According to r2SCAN+rVV10, RuGd7I12 (#148) has a mean atomic volume of 37 Å^3/atom.